Computed values

O-doped AlSb (F-43m, 6.25% of Sb sites substituted, 1.1×10²¹ cm⁻³), dopants: neutral and periodic, lattice: undoped r2SCAN+rVV10, site symmetry: 3m; r2SCAN meta-GGA (remark: not checked against measurements); mean nearest-neighbor distance of O: 2.307 Å; shortest nearest-neighbor distance of O: 1.923 Å; longest nearest-neighbor distance of O: 3.458 Å; displacement of O from the lattice site: 0.74 Å; magnetic moment per dopant: 0.94 μB; mean nearest-neighbor distance of the replaced atom in the undoped host: 2.667 Å